Calculated properties

Boltzmann equation in PET-MAD, on a structure that the potential relaxed and DFT didn't gives trigonal CaTiWFeCoAs3 (P3m1, No. 156) (temperature: 300) an off-diagonal share of the lattice thermal conductivity at room temperature in an MLIP-based BTE calculation of 1.14 %, a four-phonon scattering fraction for heat-carrying phonons at room temperature (BTE, MLIP) of 3.0 %, a phonon MFP at 50% of cumulative κ_L at room temperature from the Boltzmann transport equation with an MLIP of 36.0 nm, a lattice thermal conductivity κ_a at room temperature (Boltzmann transport, ML potential) of 11.78 W/m·K, a κ_ph,b (300 K, MLIP + BTE) of 11.78 W/m·K and a κ_L along c at room temperature (MLIP-BTE) of 3.99 W/m·K.